DFT results

| compound | system | method | remark | log10 of the uptake rate ratio of W(110) to Ta2O5 at 150 °C | log10 of the uptake rate ratio of W(110) to Ta2O5 at 250 °C | log10 of the uptake rate ratio of W(110) to Ta2O5 at 350 °C |
|---|---|---|---|---|---|---|
| bare W(110) surface relative to amorphous Ta2O5 with 4.7 OH nm⁻² | initial uptake of tetrakis(dimethylamido)hafnium after the inhibitor aniline (100 Pa; a layer with a one-molecule gap in each cell wherever it stays), P_prec = 10 Pa | transition-state theory on r2SCAN+rVV10 (no better than guessing on published processes) | this method missed its lab check on sticking probabilities; first steps on ideal surfaces, not a film's selectivity; one patch of a glass that a learned potential made; the slab has a lower form; this approach missed its lab check on selectivity; uptake on Ta2O5 is rough; uptake on W(110) may be too high | 0.0 | 6.5 | 7.2 |